Calculated properties

1. Ba1 F6 Mn1 Zn1 in P312, trigonal: MACE-MPA-0 (machine-learned potential) elastic stiffness constant C44 26.23 GPa, Poisson's ratio (Voigt–Reuss–Hill average) 0.342, longitudinal acoustic velocity (polycrystalline average) 4.478 km/s, v_t (polycrystal) 2.197 km/s, Debye temperature from elastic wave velocities 285.7 K